We ran DFT (PBE) on Zn-site Fe (Fe_{Zn}) in MgZnO₂ (Pmn2₁) (1/8 substitution) and found that its net spin moment of the cell is 4.074 μB and its largest spin moment on one atom is 3.533 μB.